Simulation summary

W(110) (clean surface), butylphosphonic acid adsorbed, lateral cell area: 1.13 nm² / r2SCAN+rVV10 / change in the cell's dipole moment on adsorption (positive if its positive end points outward) 0.64 e Å / ΔWF upon adsorption -1.03 eV / ZPE correction to the adsorption energy -0.01 eV / entropy change on adsorption (harmonic approximation, 250 °C, 1 bar) -218 J/(mol K)
amorphous Si3N4 with 4.3 NH2 and 4.3 NH per nm², carrying the product of N-H* + Ru(C6H6)(chd) → N-Ru(C6H6)(chd·H)*, H2 adsorbed, lateral cell area: 1.16 nm² / r2SCAN+rVV10 (remark: one patch of a glass that a learned potential made; the precursor's own reaction is doubtful; the slab has a lower form) / change in the cell's dipole moment on adsorption (positive if its positive end points outward) 0.00 e Å / ZPE correction to the adsorption energy 0.06 eV / entropy change on adsorption (harmonic approximation, 250 °C, 1 bar) -77 J/(mol K)
amorphous SiO₂ with a methylated surface, used as a model of SiOCH, having 2.8 Si-CH₃ and 1.4 OH per square nanometer, bis(diethylamino)silane adsorbed, lateral cell area: 1.45 nm² / r2SCAN+rVV10 (remark: one patch of a glass that a learned potential made; the slab may have a lower form) / change in the cell's dipole moment on adsorption (positive if its positive end points outward) 0.19 e Å / ZPE correction to the adsorption energy 0.06 eV / entropy change on adsorption (harmonic approximation, 250 °C, 1 bar) -220 J/(mol K)
O-covered TiN(111) (1 ML O in the sites the next N layer would occupy), 1/3 of the O carrying H, RuO4 adsorbed, lateral cell area: 0.93 nm² / r2SCAN+rVV10 (remark: includes a rearrangement of the surface) / change in the cell's dipole moment on adsorption (positive if its positive end points outward) -1.05 e Å / ΔWF upon adsorption 2.04 eV / ZPE correction to the adsorption energy -0.03 eV / entropy change on adsorption (harmonic approximation, 250 °C, 1 bar) -159 J/(mol K)